Relaxed structures from a DFT study of Pt(MeCp)Me3 adsorbed on bare Cu2O(111)

They can include metastable forms and reference structures, such as a clean host or a free molecule. Learned potentials proposed many of the starting structures, and made any amorphous part.

A slab (C9Cu64H16O32Pt), relaxed in r2SCAN+rVV10 with the first 48 atoms held:
122
Lattice="11.9648 0 0 -5.9824 10.3618 0 0 0 30" pbc="T T F"
O 3.5 1.739 5
O 9.482 1.739 5
O 0.509 6.92 5
O 6.491 6.92 5
Cu -1.04 2.603 5.627
Cu 4.942 2.603 5.627
Cu -4.031 7.784 5.627
Cu 1.951 7.784 5.627
Cu 3.378 0.077 5.687
Cu 9.361 0.077 5.687
Cu 2.124 2.662 5.716
Cu 8.107 2.662 5.716
Cu 0.387 5.258 5.687
Cu 6.369 5.258 5.687
Cu -0.867 7.843 5.716
Cu 5.116 7.843 5.716
O 0.505 3.472 6.111
O 6.487 3.472 6.111
O -2.486 8.653 6.111
O 3.496 8.653 6.111
Cu -2.011 4.684 6.224
Cu 3.971 4.684 6.224
Cu -5.002 9.865 6.224
Cu 0.98 9.865 6.224
O -0.15 0.395 7.472
O 5.833 0.395 7.472
O -3.141 5.576 7.472
O 2.841 5.576 7.472
Cu 0.05 3.676 7.914
Cu 6.032 3.676 7.914
Cu -2.941 8.857 7.914
Cu 3.041 8.857 7.914
Cu 1.334 1.229 8.211
Cu 4.325 1.218 8.158
Cu 7.316 1.229 8.211
Cu 10.307 1.218 8.158
Cu -1.658 6.41 8.211
Cu 1.334 6.399 8.158
Cu 4.325 6.41 8.211
Cu 7.316 6.399 8.158
Cu 2.772 3.872 8.253
Cu 8.754 3.872 8.253
Cu -0.219 9.053 8.253
Cu 5.763 9.053 8.253
O 2.842 2.11 8.836
O 8.824 2.11 8.836
O -0.149 7.291 8.836
O 5.833 7.291 8.836
O -0.362 3.761 9.733
O 5.825 4.003 9.738
O -3.137 8.954 9.763
O 2.745 8.981 9.753
Cu 4.223 4.72 10.339
Cu 1.279 9.979 10.307
Cu -0.28 2.049 10.418
Cu 5.826 2.288 10.435
Cu 1.146 4.581 10.419
Cu 2.7 7.236 10.381
Cu -4.644 9.84 10.387
Cu 4.258 9.812 10.431
Cu -1.682 9.945 10.369
Cu -1.769 4.651 10.544
Cu 7.324 4.783 10.518
Cu -3.113 7.263 10.56
Cu 8.709 1.986 10.657
Cu 2.938 2.197 10.654
Cu -0.146 7.089 10.656
Cu 5.932 7.376 10.664
O 11.766 0.312 11.027
O 5.772 0.536 10.988
O 2.643 5.482 10.984
O -3.165 5.567 11.34
O 8.585 1.852 12.488
O 3.03 2.296 12.482
O -0.098 6.894 12.489
O 6.026 7.536 12.501
Cu 0.141 9.851 12.525
Cu 3.56 5.771 12.604
Cu 0.428 0.357 12.808
Cu 3.074 0.474 12.788
Cu 10.153 2.775 12.8
Cu 1.313 2.863 12.787
Cu 7.216 3.048 12.821
Cu -1.491 8.078 12.786
Cu -4.347 8.438 12.765
Cu 8.564 0.037 12.857
Cu 4.475 3.355 12.896
Cu -0.257 5.125 12.936
Cu 4.317 8.103 12.895
Cu 5.944 5.76 12.972
Cu 1.405 7.836 12.981
Cu 8.871 5.141 13.197
O -2.807 9.145 13.399
O -0.252 3.408 13.558
O 5.955 4.085 13.613
O 2.805 8.769 13.613
H 10.981 0.065 14.105
H 0.721 0.826 14.479
H -3.866 6.922 14.737
C -0.337 0.612 14.826
C -3.083 6.21 14.982
Pt -1.204 2.445 15.331
C 8.697 4.849 15.274
H -1.317 7.569 15.263
H 7.729 4.368 15.358
C -1.744 6.581 15.377
H 8.372 1.649 15.676
H 5.794 10.278 15.656
C -2.046 4.349 15.949
H 0.897 4.814 15.873
C -1.126 5.504 15.95
C 9.258 1.477 16.296
H 9.456 0.407 16.36
H 0.715 6.49 16.407
C 0.272 5.495 16.462
H 0.794 2.496 16.938
H -2.301 4.029 16.965
C -0.25 2.244 17.132
H 9.08 1.874 17.297
H -0.328 1.221 17.497
H 0.325 5.15 17.498
H -0.678 2.93 17.861

A slab (C9Cu64H16O32Pt), relaxed in r2SCAN+rVV10 with the first 48 atoms held:
122
Lattice="11.9648 0 0 -5.9824 10.3618 0 0 0 30" pbc="T T F"
O 3.5 1.739 5
O 9.482 1.739 5
O 0.509 6.92 5
O 6.491 6.92 5
Cu -1.04 2.603 5.627
Cu 4.942 2.603 5.627
Cu -4.031 7.784 5.627
Cu 1.951 7.784 5.627
Cu 3.378 0.077 5.687
Cu 9.361 0.077 5.687
Cu 2.124 2.662 5.716
Cu 8.107 2.662 5.716
Cu 0.387 5.258 5.687
Cu 6.369 5.258 5.687
Cu -0.867 7.843 5.716
Cu 5.116 7.843 5.716
O 0.505 3.472 6.111
O 6.487 3.472 6.111
O -2.486 8.653 6.111
O 3.496 8.653 6.111
Cu -2.011 4.684 6.224
Cu 3.971 4.684 6.224
Cu -5.002 9.865 6.224
Cu 0.98 9.865 6.224
O -0.15 0.395 7.472
O 5.833 0.395 7.472
O -3.141 5.576 7.472
O 2.841 5.576 7.472
Cu 0.05 3.676 7.914
Cu 6.032 3.676 7.914
Cu -2.941 8.857 7.914
Cu 3.041 8.857 7.914
Cu 1.334 1.229 8.211
Cu 4.325 1.218 8.158
Cu 7.316 1.229 8.211
Cu 10.307 1.218 8.158
Cu -1.658 6.41 8.211
Cu 1.334 6.399 8.158
Cu 4.325 6.41 8.211
Cu 7.316 6.399 8.158
Cu 2.772 3.872 8.253
Cu 8.754 3.872 8.253
Cu -0.219 9.053 8.253
Cu 5.763 9.053 8.253
O 2.842 2.11 8.836
O 8.824 2.11 8.836
O -0.149 7.291 8.836
O 5.833 7.291 8.836
O -0.315 3.659 9.741
O 5.746 3.925 9.736
O -3.196 9.07 9.744
O 2.821 8.999 9.759
Cu 4.169 4.695 10.333
Cu 1.312 9.94 10.296
Cu 5.808 2.214 10.445
Cu -1.724 4.639 10.427
Cu 1.154 4.555 10.431
Cu 7.268 4.733 10.418
Cu -3.161 7.335 10.399
Cu 2.734 7.253 10.379
Cu -1.7 9.967 10.383
Cu -0.262 1.977 10.521
Cu 4.312 9.804 10.531
Cu -4.671 9.897 10.514
Cu 8.744 1.935 10.659
Cu 2.861 2.187 10.664
Cu -0.105 7.148 10.658
Cu 5.958 7.347 10.661
O 5.8 0.464 11.008
O 2.621 5.511 11.001
O -3.181 5.593 11.051
O 11.765 0.29 11.287
O 8.619 1.727 12.488
O 2.908 2.306 12.496
O -0.045 6.979 12.491
O 6.132 7.403 12.497
Cu 3.627 5.709 12.59
Cu 0.274 9.854 12.564
Cu 3.017 0.466 12.736
Cu -0.229 5.149 12.663
Cu 7.209 2.881 12.778
Cu -1.455 8.12 12.844
Cu -4.22 8.234 12.81
Cu 10.18 2.591 12.904
Cu 1.203 2.889 12.888
Cu 4.433 3.284 12.867
Cu 6.023 5.626 12.945
Cu -2.969 5.723 12.892
Cu 4.445 8.007 12.918
Cu 2.71 10.298 12.917
Cu 1.503 7.824 12.996
Cu 0.15 0.503 13.132
O -2.795 9.159 13.431
O -0.381 3.544 13.562
O 5.971 3.942 13.555
O 2.941 8.661 13.661
H -1.947 5.967 14.338
H 8.552 4.751 14.434
H -4.921 9.779 14.841
C -2.552 5.243 14.948
C 0.388 0.24 15.102
H 0.789 5.175 15.248
H 4.34 9.61 15.215
H 2.956 1.168 15.28
H 2.403 2.846 15.301
C 10.968 0.065 15.509
Pt -1.282 3.725 15.575
C 0.878 1.401 15.749
C 2.287 1.867 15.786
H -2.976 5.838 15.758
C 0.08 5.138 16.081
H -0.394 6.109 16.221
C 10.624 1.098 16.344
C -0.194 1.987 16.488
H 9.67 1.216 16.84
H 2.627 1.991 16.818
H 0.576 4.82 16.998
H 8.662 3.694 17.201
H 0.041 2.502 17.414
C -2.244 3.916 17.361
H -2.159 4.936 17.739
H -1.844 3.228 18.106

A slab (C9Cu64H16O32Pt), relaxed in r2SCAN+rVV10 with the first 48 atoms held:
122
Lattice="11.9648 0 0 -5.9824 10.3618 0 0 0 30" pbc="T T F"
O 3.5 1.739 5
O 9.482 1.739 5
O 0.509 6.92 5
O 6.491 6.92 5
Cu -1.04 2.603 5.627
Cu 4.942 2.603 5.627
Cu -4.031 7.784 5.627
Cu 1.951 7.784 5.627
Cu 3.378 0.077 5.687
Cu 9.361 0.077 5.687
Cu 2.124 2.662 5.716
Cu 8.107 2.662 5.716
Cu 0.387 5.258 5.687
Cu 6.369 5.258 5.687
Cu -0.867 7.843 5.716
Cu 5.116 7.843 5.716
O 0.505 3.472 6.111
O 6.487 3.472 6.111
O -2.486 8.653 6.111
O 3.496 8.653 6.111
Cu -2.011 4.684 6.224
Cu 3.971 4.684 6.224
Cu -5.002 9.865 6.224
Cu 0.98 9.865 6.224
O -0.15 0.395 7.472
O 5.833 0.395 7.472
O -3.141 5.576 7.472
O 2.841 5.576 7.472
Cu 0.05 3.676 7.914
Cu 6.032 3.676 7.914
Cu -2.941 8.857 7.914
Cu 3.041 8.857 7.914
Cu 1.334 1.229 8.211
Cu 4.325 1.218 8.158
Cu 7.316 1.229 8.211
Cu 10.307 1.218 8.158
Cu -1.658 6.41 8.211
Cu 1.334 6.399 8.158
Cu 4.325 6.41 8.211
Cu 7.316 6.399 8.158
Cu 2.772 3.872 8.253
Cu 8.754 3.872 8.253
Cu -0.219 9.053 8.253
Cu 5.763 9.053 8.253
O 2.842 2.11 8.836
O 8.824 2.11 8.836
O -0.149 7.291 8.836
O 5.833 7.291 8.836
O -0.364 3.759 9.732
O 5.823 4.002 9.738
O -3.139 8.952 9.763
O 2.743 8.98 9.753
Cu 4.222 4.719 10.34
Cu 1.277 9.978 10.307
Cu -0.281 2.047 10.419
Cu 5.823 2.287 10.435
Cu 1.144 4.58 10.419
Cu 2.698 7.235 10.381
Cu -4.645 9.839 10.389
Cu 4.257 9.81 10.431
Cu -1.684 9.944 10.369
Cu -1.77 4.649 10.544
Cu 7.322 4.782 10.517
Cu -3.115 7.261 10.56
Cu 8.708 1.984 10.657
Cu 2.933 2.194 10.654
Cu -0.149 7.087 10.656
Cu 5.929 7.375 10.664
O 11.765 0.31 11.028
O 5.771 0.535 10.988
O 2.641 5.481 10.983
O -3.166 5.565 11.339
O 8.581 1.849 12.488
O 3.021 2.291 12.483
O -0.103 6.889 12.49
O 6.02 7.533 12.501
Cu 0.135 9.845 12.523
Cu 3.552 5.769 12.606
Cu 0.415 0.353 12.812
Cu 3.067 0.469 12.787
Cu 10.149 2.771 12.802
Cu 1.305 2.859 12.791
Cu 7.21 3.045 12.818
Cu -1.495 8.073 12.788
Cu -4.353 8.434 12.765
Cu 8.559 0.034 12.857
Cu 4.466 3.35 12.894
Cu -0.262 5.121 12.94
Cu 4.311 8.1 12.896
Cu 5.938 5.756 12.969
Cu 1.401 7.832 12.982
Cu 8.866 5.136 13.195
O -2.811 9.14 13.399
O -0.258 3.405 13.565
O 5.948 4.081 13.607
O 2.799 8.766 13.614
H 10.975 0.053 14.112
H 0.714 0.821 14.481
H -3.869 6.917 14.734
C -0.343 0.604 14.83
C -3.089 6.202 14.981
Pt -1.216 2.435 15.334
C 8.685 4.84 15.272
H -1.32 7.555 15.271
H 7.715 4.362 15.351
C -1.752 6.568 15.384
H 8.355 1.641 15.648
H 5.793 10.272 15.661
H 0.882 4.796 15.891
C -2.063 4.336 15.952
C -1.14 5.49 15.96
H 9.429 0.393 16.336
C 9.234 1.464 16.277
H 0.7 6.469 16.434
C 0.255 5.474 16.48
H 0.762 2.47 16.965
H 9.641 4.014 16.966
C -0.286 2.223 17.146
H 9.046 1.856 17.278
H -0.373 1.2 17.507
H 0.301 5.123 17.514
H -0.72 2.909 17.872

A slab (C9Cu64H16O32Pt), relaxed in r2SCAN+rVV10 with the first 48 atoms held:
122
Lattice="11.9648 0 0 -5.9824 10.3618 0 0 0 30" pbc="T T F"
O 3.5 1.739 5
O 9.482 1.739 5
O 0.509 6.92 5
O 6.491 6.92 5
Cu -1.04 2.603 5.627
Cu 4.942 2.603 5.627
Cu -4.031 7.784 5.627
Cu 1.951 7.784 5.627
Cu 3.378 0.077 5.687
Cu 9.361 0.077 5.687
Cu 2.124 2.662 5.716
Cu 8.107 2.662 5.716
Cu 0.387 5.258 5.687
Cu 6.369 5.258 5.687
Cu -0.867 7.843 5.716
Cu 5.116 7.843 5.716
O 0.505 3.472 6.111
O 6.487 3.472 6.111
O -2.486 8.653 6.111
O 3.496 8.653 6.111
Cu -2.011 4.684 6.224
Cu 3.971 4.684 6.224
Cu -5.002 9.865 6.224
Cu 0.98 9.865 6.224
O -0.15 0.395 7.472
O 5.833 0.395 7.472
O -3.141 5.576 7.472
O 2.841 5.576 7.472
Cu 0.05 3.676 7.914
Cu 6.032 3.676 7.914
Cu -2.941 8.857 7.914
Cu 3.041 8.857 7.914
Cu 1.334 1.229 8.211
Cu 4.325 1.218 8.158
Cu 7.316 1.229 8.211
Cu 10.307 1.218 8.158
Cu -1.658 6.41 8.211
Cu 1.334 6.399 8.158
Cu 4.325 6.41 8.211
Cu 7.316 6.399 8.158
Cu 2.772 3.872 8.253
Cu 8.754 3.872 8.253
Cu -0.219 9.053 8.253
Cu 5.763 9.053 8.253
O 2.842 2.11 8.836
O 8.824 2.11 8.836
O -0.149 7.291 8.836
O 5.833 7.291 8.836
O -0.262 4.008 9.728
O -3.329 8.839 9.735
O 5.876 3.794 9.768
O 2.785 9.035 9.758
Cu 1.202 9.832 10.311
Cu -4.726 9.911 10.326
Cu 5.74 2.04 10.375
Cu -0.19 2.298 10.427
Cu 4.347 4.654 10.376
Cu 1.282 4.775 10.4
Cu 2.824 7.309 10.435
Cu -1.845 9.726 10.412
Cu 4.276 9.974 10.352
Cu 2.794 1.938 10.648
Cu 7.347 4.62 10.586
Cu -1.725 4.777 10.571
Cu -3.26 7.164 10.55
Cu 8.98 2.129 10.657
Cu 5.739 7.074 10.651
Cu -0.154 7.387 10.666
O -0.204 0.538 10.948
O 5.63 0.284 10.977
O 2.841 5.551 11.013
O 8.767 5.514 11.421
Cu 6.688 0.476 12.538
O 2.744 1.806 12.474
O 9.17 2.12 12.488
O 5.591 6.856 12.482
O -0.144 7.569 12.503
Cu 5.851 9.889 12.535
Cu 1.368 2.996 12.715
Cu 2.492 0.016 12.794
Cu 4.368 2.633 12.784
Cu 7.458 2.756 12.789
Cu 3.118 5 12.79
Cu 5.707 5.044 12.795
Cu -1.879 8.133 12.782
Cu -1.368 3.182 12.944
Cu -0.128 5.769 12.851
Cu 7.08 7.842 12.9
Cu 4.266 8.058 12.919
Cu 1.428 8.451 12.903
Cu 9.081 0.351 12.986
Cu -2.804 5.588 13.303
O 5.886 3.362 13.429
O 0.121 4.075 13.506
O -3.443 8.719 13.482
O 2.957 9.049 13.655
H 2.695 6.262 14.197
H 2.944 4.387 14.419
C 2.581 5.369 14.852
H 7.388 5.534 14.968
H 7.934 2.901 15.133
C 8.377 5.11 15.128
C 8.637 3.695 15.35
Pt 0.583 5.128 15.395
H -3.245 7.85 15.524
C -2.473 5.836 15.583
H 3.272 5.537 15.683
H -1.493 7.752 15.684
H 1.059 2.681 15.901
C 9.873 3.558 15.902
C -2.436 7.277 15.97
C -1.473 4.875 16.08
H 10.334 2.619 16.182
H 1.238 7.372 16.469
C 1.141 3.555 16.552
H 2.167 3.686 16.891
C 0.998 6.404 16.921
H -1.227 5.092 17.123
H -2.511 7.352 17.061
H 0.464 3.472 17.401
H 1.862 6.074 17.501
H 0.149 6.526 17.594
